First-principles data

At the G0W0+BSE level, trigonal CaS3Sr2 (P-3m1, No. 164) shows a real part of the complex refractive index at 589 nm with excitonic effects of 2.242.
According to BEEF-vdW, monoclinic LiMg3O4Tl (Cm, No. 8) has a V/N of 13.2 Å3/atom.
At the SOGGA level, trigonal Fe2LaO9RuSr2 (P-3m1, No. 164) shows a V/N of 11.4 Å3/atom.
At the GGA-PBEsol level, orthorhombic PdPtSi2 (Pmn21, No. 31) (using the CoPtSi2 cell parameters) shows an electrical resistivity at 300 K of 12.9 μΩ-cm.
According to PET-OMat-S (machine-learned potential), cubic ordered SrSe0.75S0.25 (Pm-3m, No. 221) has a Voigt–Reuss–Hill shear modulus of 28.46 GPa, a Hill-averaged Young's modulus of 69.79 GPa, a frequency of the highest optical mode at Γ in the computed cell of 158.5 cm^-1, an energy of mixing ΔE_mix (reference states: SrS and SrSe, both in space group Fm-3m) of 10.19 meV atom⁻¹, a Poisson's ratio (Hill) of 0.226 and an aggregate compressional wave velocity V_P of 4.363 km s⁻¹.
At the GGA-PBEsol level, LiCuGa2Se4 (I-42m) (-0.5% uniaxial strain along [100]) shows a wavenumber of the lowest-lying optical phonon at the Brillouin zone centre (negative if imaginary) of 66.02 cm^-1.
At the optB88-vdW level, orthorhombic As2B3InSb2 (Amm2, No. 38) shows a calculated band-gap energy of 0.00 eV.
At the HSE06 hybrid DFT level, trigonal Cu3NaSSe (P3m1, No. 156) (remark: without LO-TO splitting) shows a maximum zone-center phonon frequency (no LO-TO splitting) of 404 cm^-1.
At the GGA-PBEsol level, monoclinic As3Be2PSn2 (C2, No. 5) ((001)-plane biaxial strain: +1.5%) shows a V/N of 21.7 Å3/atom.
At the HISS level, In4P2BiSb (P-4m2) shows a calculated band-gap energy of 0.24 eV.
At the WC level, NaAg2InCl6 (R3) shows an elastic stiffness coefficient c33 of 37.71 GPa, an elastic stiffness coefficient c44 of 7.76 GPa, a Poisson's ratio (Hill) of 0.408, an aggregate compressional wave velocity V_P of 3.402 km s⁻¹, a speed of sound (shear waves, polycrystal) of 1.341 km s⁻¹ and an elastic Debye temperature θ_D of 157.8 K.
According to PET-OMat-S (machine-learned potential), tetragonal ordered InP0.25As0.75 (P-4m2, No. 115) has a V/N of 28.8 Å3/atom.
According to PET-OMat-S (machine-learned potential), Zr3IrCoNiAl3 (P-6) has a bulk modulus B_0 of 142 GPa.
At the MS2 level, CaRhAl4Si2 (P4/mmm) shows a V/N of 17.7 Å3/atom.
According to GGA-PBEsol, tetragonal InPd2Zr (P4/mmm, No. 123) has a (ρλ)_ab of 13.68 10⁻¹⁶ Ω m² and a ρ_0 × λ (∥ c) of 19.64 10⁻¹⁶ Ω m².
According to PET-MAD-S 1.6 (machine-learned potential), Ga2Al5P4As3 (R3m) has an elastic stiffness coefficient c44 of 39.32 GPa, a Poisson's ratio (Hill) of 0.250, a hardness (Vickers, empirical estimate) of 6.693 GPa, an aggregate compressional wave velocity V_P of 6.212 km s⁻¹, a speed of sound (shear waves, polycrystal) of 3.588 km s⁻¹ and an elastic Debye temperature θ_D of 426.7 K.
According to HSE06 hybrid DFT, hexagonal Ba3La (P-6m2, No. 187) (using the Ba3Sr cell parameters) has an electronic density of states near the Fermi level (within about 0.2 eV) of 1.789 states/eV per atom.
According to DFT-LDA, trigonal HfSe6TiZr (P312, No. 149) has a V/N of 22.0 Å3/atom.
According to GGA-PBEsol, tetragonal CsNbO4Rb2 (I-42m, No. 121) has a bulk modulus B_0 of 28 GPa.
According to HSE06 hybrid DFT, ScBiSe3 (P21/m) has an E_f of -1.16 eV/atom.
According to PET-OMAD-S (machine-learned potential), GaPTe2Se2 (P1) (remark: doubtful: it relaxed to a cell whose proportions differ from the given one's by over 8%) has a V/N of 27.7 Å3/atom.
According to r2SCAN meta-GGA, rhombohedral Bi6O12W (R-3, No. 148) has an ε_s of 51.0.
At the MACE-MPA-0 (machine-learned potential) level, hexagonal InNi6Sn (P-6m2, No. 187) shows a wavenumber of the lowest-lying optical phonon at the Brillouin zone centre (negative if imaginary) of 88.43 cm^-1.
At the GGA-PBEsol level, tetragonal MnPtRhTa (I-4m2, No. 119) shows an aggregate compressional wave velocity V_P of 5.072 km s⁻¹, a speed of sound (shear waves, polycrystal) of 2.794 km s⁻¹ and an elastic Debye temperature θ_D of 381.4 K.
According to LDA (VWN), rhombohedral Bi4Ir4Se3Te (R3, No. 146) has a calculated band-gap energy of 0.35 eV.
According to PET-OMat-S (machine-learned potential), cubic CaSiSr (F-43m, No. 216) has a wavenumber of the lowest-lying optical phonon at the Brillouin zone centre (negative if imaginary) of 153.6 cm^-1.
According to r2SCAN meta-GGA, rhombohedral BeCdO4Zn2 (R3m, No. 160) (remark: doubtful) has an ε_∞ (isotropic average) of 4.649 and a static refractive index n(0) averaged over directions of 2.156.
At the rev-vdW-DF2 level, YBiS2Se (P2/m) shows a bulk modulus B_0 of 35 GPa.
At the r2SCAN-L level, tetragonal Ge2NiRu (P4/mmm, No. 123) shows a V/N of 13.4 Å3/atom.
According to r2SCAN+SOC, ScHf2Cu3 (P4/mmm) has a V/N of 16.8 Å3/atom.
According to GGA-PBEsol, 10H-CSi (P3m1, No. 156) (at a pressure of 4 GPa) has an ε_s of 10.5. Experiment gives CSi (phase not stated) at ambient pressure a static permittivity of 9.72 (single crystal, infrared Lorentz oscillator parameter).
At the r2SCAN meta-GGA level, SrAuPtSi2 (I-4m2) shows an electrical resistivity at 300 K of 38.4 μΩ-cm.